formula; case; theory; remark; result
non-crystalline Al2O3 with OH, rearranged, then with 5.4 fluorine per nm² replacing OH; recoil ejection of AlF from the surface, one trajectory at a recoil energy of 21.57 eV, collective outward-normal kick to AlF including bridging ligands, 3 Al-O and 1 F-Al surface bonds, Al 2.24 Å below the highest atom, 1.11 nm² cell, 0 K, departing species defined as the kicked atoms and any ligands hanging on them, excluding any that split off; r2SCAN molecular dynamics; a learned potential made the glass; "E_kin,n of the outgoing fragment at 5.72 fs 19.98 eV; E_kin,n of the outgoing fragment at 11.66 fs 17.93 eV; E_kin,n of the outgoing fragment at 16.81 fs 15.93 eV; E_kin,n of the outgoing fragment at 24.27 fs 12.60 eV; E_kin,n of the outgoing fragment at 30.82 fs 9.69 eV; E_kin,n of the outgoing fragment at 39.83 fs 6.08 eV"
m-HfO2(-111) surface, modified from bare by replacing O with 2 Cl (3.1 nm⁻²); recoil ejection of Hf from the surface, kick along the outward normal to the Hf atom, which has 4 Hf-O and 2 Hf-Cl bonds to the surface and lies 2.33 Å below the highest atom, 1.31 nm² cell at 0 K, one trajectory after a recoil of 21.91 eV, the departing fragment being the kicked atoms with any ligands that hung on them, less any that have broken away; r2SCAN molecular dynamics; may be off, as the trajectory didn't conserve energy well; "E_kin,n of the outgoing fragment at 10.52 fs 19.88 eV; E_kin,n of the outgoing fragment at 22.73 fs 15.65 eV; E_kin,n of the outgoing fragment at 36.5 fs 12.04 eV; E_kin,n of the outgoing fragment at 49.27 fs 9.34 eV; E_kin,n of the outgoing fragment at 67.8 fs 6.07 eV; E_kin,n of the outgoing fragment at 89.2 fs 3.24 eV"